At the PBEsol level, the (11-20) facet of PbSnO3 (lead metastannate) in R-3c (11.6 Å thick) shows a valence band maximum below the vacuum level of 5.72 eV.

According to WC, the (110) facet of Cs2SrZn2Se4 (cesium strontium zinc selenide) in C2/m (12.2 Å thick) has a valence band maximum below the vacuum level of 4.59 eV.

At the r2SCAN level, the (100) facet of Ag2S (silver sulfide) in P212121 (8.8 Å thick) shows a valence band maximum below the vacuum level of 5.65 eV.

According to PBEsol, the (010) facet of MgHg4Te5 (magnesium mercury telluride) in R3m (6.9 Å thick) (remark: doubtful: the cell's symmetry or starting geometry may have kept it from a lower structure) has a valence band maximum below the vacuum level of 5.01 eV.

According to HISS, a (100)-oriented Ga5NAs4 surface in Imm2 (7.7 Å thick) (remark: doubtful: this k-mesh is coarse for a metal) has a valence band maximum below the vacuum level of 5.97 eV.

At the LDA level, the (11-20) surface of BaIrGaO6 in P312 (7.8 Å film) shows a valence band maximum below the vacuum level of 5.86 eV.

According to r2SCAN+D3(BJ), a freestanding sheet of TaMoReS6 (tantalum molybdenum rhenium sulfide) in Cm (number of layers: 2) (remark: doubtful) has a valence band maximum below the vacuum level of 5.44 eV.

According to r2SCAN+D4, the (100) facet of MgCd2Hg2S5 (magnesium cadmium mercury sulfide) in I-4m2 (6.2 Å thick) has a valence band maximum below the vacuum level of 5.79 eV.

According to HSE06, the (100) facet of ZrTaN3 (zirconium tantalum nitride) in Pnma (8.6 Å thick) has a valence band maximum below the vacuum level of 6.03 eV.

According to r2SCAN+rVV10, a freestanding sheet of SnZrS3Se in Cm (1 monolayer) (remark: doubtful: the smearing may have much effect on the result) has a valence band maximum below the vacuum level of 6.64 eV.

At the LDA level, a (010)-oriented Al3B2P4As surface in Cm (3.6 Å thick) shows a valence band maximum below the vacuum level of 5.71 eV.

According to r2SCAN+D3(BJ), a freestanding sheet of InGeTe3 in R-3 (1 monolayer) has a valence band maximum below the vacuum level of 5.51 eV.

At the r2SCAN level, a freestanding sheet of SnCdSCl2 in Cmcm (1 monolayer) shows a valence band maximum below the vacuum level of 6.41 eV.

At the r2SCAN level, the (110) facet of SrCO3 (strontium carbonate) in Ama2 (8.0 Å thick) shows a valence band maximum below the vacuum level of 5.63 eV.

At the r2SCAN level, a (110)-oriented Pb2SeTe surface in P4/nmm (9.4 Å thick) shows a valence band maximum below the vacuum level of 4.59 eV.

According to r2SCAN, the (010) facet of Ca2VO4 (calcium vanadium oxide) in Pbam (4.6 Å thick) has a valence band maximum below the vacuum level of 2.86 eV.

According to r2SCAN, a (010)-oriented Ag2Cr2SbS6 surface in C2/m (10.7 Å thick) has a valence band maximum below the vacuum level of 5.25 eV.

At the HSE06 level, the (010) facet of Mg2CdTe3 (magnesium cadmium telluride) in Cc (13.7 Å thick) shows a valence band maximum below the vacuum level of 6.22 eV.

At the TASK level, a sheet of WSTe in Pmma (1 layer) shows a valence band maximum below the vacuum level of 4.88 eV.

At the r2SCAN level, the (0001) surface of Lu2O3 in R-3c (9.8 Å film) shows a valence band maximum below the vacuum level of 3.43 eV.

At the HISS level, a freestanding sheet of GaSF in P3m1 (1 monolayer) (remark: doubtful) shows a valence band maximum below the vacuum level of 8.20 eV.

At the LDA+U level, the (001) facet of InCrO3 (indium chromium oxide) in Pnma (7.7 Å thick) (remark: not the ground state) shows a valence band maximum below the vacuum level of 5.62 eV.

At the PBEsol level, the (10-10) facet of CdO (cadmium oxide) in P63/m (12.3 Å thick) shows a valence band maximum below the vacuum level of 5.67 eV.

At the r2SCAN+SOC level, a (010)-oriented Al2Ga2NP3 surface in Cm (7.3 Å thick) shows a valence band maximum below the vacuum level of 5.75 eV.

According to PBEsol+D3(BJ), a (100)-oriented intermetallic LiSrBi surface in P4/nmm (9.6 Å thick) has a valence band maximum below the vacuum level of 3.26 eV.

At the EV93 level, a (11-20)-oriented Zn4HgSTe4 surface in R3m (6.4 Å thick) shows a valence band maximum below the vacuum level of 5.00 eV.

According to PBEsol, a substitutional Lu impurity at the Sc site in a sheet of ScI3 (scandium iodide) (substituted fraction x = 1/8) has a valence band maximum below the vacuum level of 6.19 eV.

At the PBEsol level, a (010)-oriented Tl3SeF surface in P21/m (8.4 Å thick) shows a valence band maximum below the vacuum level of 4.42 eV.

According to HISS, a freestanding sheet of In2S2Se has a valence band maximum below the vacuum level of 7.46 eV.

At the r2SCAN level, the (11-20) surface of MgCd3STe3 in R3m (6.7 Å film) shows a valence band maximum below the vacuum level of 5.74 eV.

According to HSE06, a (110)-oriented BiAsSe surface in Pnma (7.0 Å thick) has a valence band maximum below the vacuum level of 4.95 eV.

According to PBEsol+SOC, a (110)-oriented ReTl2Cl2Br4 surface in C2/m (5.7 Å thick) (remark: not the ground state) has a valence band maximum below the vacuum level of 5.61 eV.